DFT results

[DFT (PBEsol)] Cs1 F6 Ti1 Tl1 in P3m1 (remark: doubtful): electron band mass = 6.76 m0
[r2SCAN meta-GGA] Co1 Cu1 in R-3m, (11-20) slab, thickness t = 7.5 Å: electronic DOS in a window of about ±0.2 eV centered on the Fermi energy = 0.622 states/eV per atom, electron spin polarization in an energy window around E_F = -47.57 %, maximum local spin moment = 2.023 μ_B
[RPBE] Al1 Hf3 N1 in Cmcm, (110) slab, thickness t = 6.3 Å: electronic DOS in a window of about ±0.2 eV centered on the Fermi energy = 0.951 states/eV per atom
[DFT (PBE)] Pb3C2Ge in P3m1, (11-20) surface, 4.0 Å film: calculated band-gap energy = 0.50 eV
[PET-OMat-S (machine-learned potential)] Co2 Fe1 Ni2 in I4/mmm, (110) slab, thickness t = 5.3 Å: surface energy = 2.49 J m-2
[DFT-LDA] Cl1 Ga1 Te1, Sn replacing Ga (SnGa) in a sheet, 1 out of 12: energy of substitution = 1.31 eV
[DFT (PBEsol)] gamma-Y2Si2O7, Zr replacing Y (ZrY), doped with 12.5% zirconium: net spin magnetization integrated over the cell = 0.999 μ_B, maximum local spin moment = 0.622 μ_B
[r2SCAN meta-GGA] Mo2 Se7 Te1 W2 in Cm, Bi replacing Te (BiTe), 1 out of 4: net spin magnetization integrated over the cell = 1 μ_B, maximum local spin moment = 0.169 μ_B
[r2SCAN meta-GGA] ordered Ga0.5Al0.5P in Pmc21, (010) slab, thickness t = 6.7 Å (remark: doubtful: it includes the strain energy of another functional's geometry): surface energy = 0.75 J m-2
[DFT-LDA] beta-Si3N4, neutral Si vacancy (VSi), N-rich limit, 28-atom supercell (remark: doubtful: it includes the strain energy of another functional's geometry): formation energy = 8.37 eV
[DFT (PBEsol)] B2 Ru1, thin (100)-oriented layer, thickness of about 7 Å, with substitution of the outermost Ru by Co: electronic DOS in a window of about ±0.2 eV centered on the Fermi energy = 0.409 states/eV per atom
[PET-OMAD-S (machine-learned potential)] C1 Ge7 in P-43m: formation energy = 0.26 eV per atom
[DFT (PBEsol)] Al2AsSb in P1, neutral Al vacancy (site 5 of 6), 24-atom cell: calculated width of the largest electronic gap close to E_F = 0.263 eV, calculated E_LUMO − E_HOMO = 0.000 eV
[DFT-LDA] Mo2S3Se in C2/m, sheet, 2 layers: cleavage energy E_cl = 0.37 J m-2
[rSCAN] C11b WSi2, Ni replacing Si (NiSi), 1 out of 18 (remark: doubtful: it includes the strain energy of another functional's geometry): energy of substitution = 1.48 eV
[RPBE+SOC] TiPtSi2 in Pmn21, (100) surface, 8.1 Å film: work function = 4.24 eV
[DFT-LDA] Cr1 Te1, thin (10-10)-oriented layer, thickness of about 10 Å, with substitution of the outermost Te by Se: calculated band-gap energy = 0.00 eV
[DFT (PBE)] C40 TaGe2, (0001) slab, thickness t = 13.6 Å: avg. NN distance r_NN = 2.626 Å, film thickness (nucleus to nucleus) = 11.81 Å, shortest interatomic distance = 2.569 Å
[HSE06 hybrid DFT] Al2 O8 Ta1 V1 in I-4: calculated band-gap energy = 3.48 eV
[PBE0@PBE] I1 O1 Y1 in P4/nmm: calculated smallest valence-to-conduction band gap at the same k-point = 5.487 eV
[r2SCAN meta-GGA] Nb1 O6 Sr2 Ti1 in P4/mmm, Mn replacing Ti (MnTi), 1 out of 4 (remark: doubtful: the cell's symmetry or starting geometry may have kept it from a lower structure): ⟨d⟩ from the doped site to its 6 NNs = 2.090 Å
[DFT (PBE)] Gd1 In1 N2 in R-3m: calculated width of the largest electronic gap close to E_F = 0.933 eV, calculated E_LUMO − E_HOMO = 0.933 eV
[DFT-LDA] ordered Sn0.375Si0.125Ge0.5 in P3m1, neutral Ge vacancy (VGe) (next to 3 Ge and 1 Si), supercell size: 32 atoms: electronic DOS in a window of about ±0.4 eV centered on the Fermi energy = 0.212 states/eV per atom
[HSE06 hybrid DFT] YScNb2O8 in P2: calculated band-gap energy = 5.17 eV